DFT results

crystal & case & functional & remark & result \\
\hline
amorphous indium gallium zinc oxide with an atomic ratio of In:Ga:Zn = 10:1:1 & In atom (bonded to 6 O; 3.25 Å from the defect) at interstitial H (charge -1; as a hydroxyl; nearest metals In at 2.4 Å, In at 2.5 Å, In at 2.7 Å, In at 2.9 Å and Ga at 3.2 Å) & r²SCAN & such values missed their lab check, which had only other elements; a learned potential made the glass; it may ionize in a larger cell; metals trap two of the electrons, and in HSE06 such forms are almost never as stable as charge +1; includes a lasting rearrangement of the glass & quadrupole coupling constant C_Q of ¹¹⁵In 180 MHz; asymmetry parameter η of the electric field gradient tensor 0.80 \\
bilayer of H-MoSTe (Te-Mo-S from the bottom) on H-MoSTe (S-Mo-Te from the bottom) in AbA AbA stacking & stacking sequence read from the bottom up, capital letters denote anions & LDA & not checked against measurements & ΔE relative to AbA BcB stacking 62.45 meV per unit cell; interlayer spacing d (between the facing atomic planes) 4.216 Å \\